First-principles data

compound  symmetry  functional  result
C11H12N4O8Zn2  P-1  r²SCAN+rVV10  single-crystal elastic constant C45 2.6 GPa; single-crystal elastic constant C46 -2.0 GPa; single-crystal elastic constant C56 -0.7 GPa
Ti2Te  C2/m  r²SCAN  average volume of titanium atoms by Bader partitioning 15.0 Å3; average volume of tellurium atoms by Bader partitioning 32.0 Å3
SnP2S6  R3  r²SCAN+rVV10 shifted to the HSE06 gap  calculated offset of the absorption onset above the band gap 0.25 eV; photon energy hν at the 10 per micron onset of direct absorption 3.11 eV; α_dir(589 nm) 0.00 per μm; theoretical maximum power conversion efficiency of a 0.5 μm thick solar cell from direct absorption 12.5 %
TiCoRuGa  F-43m  r²SCAN  wavelength of the dip in R(λ) 520 nm; reflectance at the dip 48 %
BaSrSn2Bi  Imm2  r²SCAN+rVV10  electric field gradient (EFG) Vzz at barium nuclei 5.07 ×10²¹ V/m²; EFG asymmetry parameter η at the Ba site 0.49; Ba quadrupolar coupling constant CQ (absolute value) 28.9 MHz; Ba NQR frequency ν_NQR (highest line) 15.0 MHz; electric field gradient (EFG) Vzz at strontium nuclei 3.84 ×10²¹ V/m²; EFG asymmetry parameter η at the Sr site 0.41
Ba4RhCu2Zn  P-6m2  r²SCAN+rVV10  single-crystal elastic constant C11 42.9 GPa; single-crystal elastic constant C12 22.7 GPa; single-crystal elastic constant C13 7.5 GPa; single-crystal elastic constant C33 25.1 GPa; single-crystal elastic constant C44 1.6 GPa
Cd2Br3Cl  Pm  r²SCAN+rVV10 shifted to the HSE06 gap  n(0) 1.96; ε_inf 3.82; n(589 nm) 2.00; double refraction at long wavelengths 0.032; Δn(589 nm) 0.034; νd 28
SrLaCo2Si2  P4mm  r²SCAN  formation energy -0.51 eV per atom
Sr2CdP2  Cmc21  r²SCAN+rVV10  hull distance 0.0 meV atom⁻¹; cohesive energy per atom 3.56 eV per atom; crystal density 4.35 g/cm^3
VMnPd6  P4/mmm  r²SCAN  N(EF) 0.65 per eV per atom
BaLa3Au4  Pm  r²SCAN  product of resistivity and electron mean free path along the least favourable axis 23.5 ×10⁻¹⁶ Ω m²
Sr3CaZn8  R3m  r²SCAN  G 24.9 GPa; modulus of elasticity in tension 62.9 GPa; Poisson's ratio 0.27; crystal density 5.28 g/cm^3; bulk modulus 44.8 GPa; elastic anisotropy index Aᵁ 0.09
CsPO2S  P-1  r²SCAN+rVV10  pressure derivative of the band gap 117 meV/GPa; calculated bandgap volume deformation potential αV -2.16 eV; calculated hydrostatic deformation potential of the lowest direct gap (dE/d ln V) -2.16 eV; bulk modulus 18.5 GPa
La2Ag2Al3  Cmcm  r²SCAN  N(EF) 0.71 per eV per atom
Cu2SbTe  P-6m2  r²SCAN  reflectance (λ = 450 nm) 57 %; reflectance (λ = 550 nm) 72 %; reflectance (λ = 633 nm) 76 %; reflectance (λ = 650 nm) 76 %
Hf5AuSb3  P6_3/mcm  r²SCAN  number of 5p electrons per antimony atom in filled states 3.5; barycentre of the filled part of the Sb 5p band referenced to the Fermi energy -4.06 eV
MgMnB2O5  P-1  r²SCAN+U  separation of the two highest valence bands in the VBM spin channel 0.01 eV
Y8Sb3AsTe4  R-3m  r²SCAN+rVV10  colour parameter L* 60; a* -3; b* value -6; CIE 1976 a,b chroma 7
YNi3Ge2  C2/m  r²SCAN  volume per atom 14.8 A^3/atom
beta-CdP2O6  -  r²SCAN  c-axis hole mass mh,c 4.2 mₑ; hole effective mass along the b axis 9.6 mₑ; a-axis hole effective mass 15 mₑ
LaMnNi2  R-3m  r²SCAN  mean Bader effective charge QB of La 1.38 e; mean Bader effective charge QB of Mn 0.30 e; mean Bader effective charge QB of Ni -0.84 e
HfNbTe4  P2/m  r²SCAN+rVV10  absolute local spin moment on Nb including SOC 0.45 μ_B
BiInS3  Ama2  r²SCAN+rVV10 shifted to the HSE06 gap  calculated offset of the absorption onset above the band gap 0.53 eV; photon energy hν at the 10 per micron onset of direct absorption 2.90 eV; α_dir(589 nm) 0.00 per μm; theoretical maximum power conversion efficiency of a 0.5 μm thick solar cell from direct absorption 11.9 %
TlYP2S6  P2_1  r²SCAN  G 12.8 GPa; modulus of elasticity in tension 32.7 GPa; Poisson's ratio 0.28; crystal density 3.78 g/cm^3; bulk modulus 22.7 GPa; elastic anisotropy index Aᵁ 1.4
Cu2(OH)3Cl  Pnma  r²SCAN+U  number of 3d electrons per copper atom in filled states 9.2; centroid of the occupied Cu 3d PDOS (E_VBM = 0) -3.33 eV; number of 2p electrons per oxygen atom in filled states 5.1; centroid of the occupied O 2p PDOS (E_VBM = 0) -3.79 eV; number of 1s electrons per hydrogen atom in filled states 0.3; centroid of the occupied H 1s PDOS (E_VBM = 0) -6.19 eV
Cs2PuB2O7  C2/c  r²SCAN+U  number of 2p electrons per boron atom in filled states 1.1; centroid of the occupied B 2p PDOS (E_VBM = 0) -4.25 eV; number of 2p electrons per oxygen atom in filled states 4.7; centroid of the occupied O 2p PDOS (E_VBM = 0) -2.56 eV
K4BaGe3O9  C2  r²SCAN  electron effective mass 0.47 mₑ
Na3Ca3GaP4  P6_3mc  HSE06  calculated band gap Eg 1.50 eV
TbRu3B2  P6/mmm  r²SCAN  single-crystal elastic constant C11 379 GPa; single-crystal elastic constant C12 190 GPa; single-crystal elastic constant C13 147 GPa; single-crystal elastic constant C33 413 GPa; single-crystal elastic constant C44 120 GPa
Fe4Ir5Ga  P4/mmm  r²SCAN  G 94.9 GPa; modulus of elasticity in tension 253 GPa; Poisson's ratio 0.33; crystal density 15.5 g/cm^3; bulk modulus 256 GPa; elastic anisotropy index Aᵁ 2.0
K2Tl2IrO6  C2/m  r²SCAN  single-crystal elastic constant C11 154 GPa; single-crystal elastic constant C12 65.2 GPa; single-crystal elastic constant C13 28.9 GPa; single-crystal elastic constant C22 163 GPa; single-crystal elastic constant C23 23.5 GPa; single-crystal elastic constant C33 85.9 GPa
ZrCu2P2  Cmcm  r²SCAN  volume per atom 14.3 A^3/atom